## LaMnGa3 in Pm-3m
SCAN results
net magnetic moment: 0.00 μB/atom

## rucklidgeite (Bi2PbTe4)
r2SCAN+rVV10 results
net magnetic moment: 0.00 μB/atom

## orthorhombic CoTe2 in Pbca, No. 61
r2SCAN+rVV10 results
net magnetic moment: 0.33 μB/atom

## monoclinic As4Co3CrZr4 in Pm, No. 6
PBEsol results
net magnetic moment: 0.00 μB/atom

## orthorhombic CrO5Ru in Immm, No. 71
r2SCAN+rVV10 results
net magnetic moment: 0.00 μB/atom

## tetragonal BeCoSi in P4/nmm, No. 129
r2SCAN results
remark: the magnetic order is undecided
net magnetic moment: 0.09 μB/atom

## triclinic InSbSiSn in P1, No. 1
r2SCAN+rVV10 results
net magnetic moment: 0.00 μB/atom

## cubic CMnTc3 in Pm-3m, No. 221
r2SCAN results
net magnetic moment: 0.24 μB/atom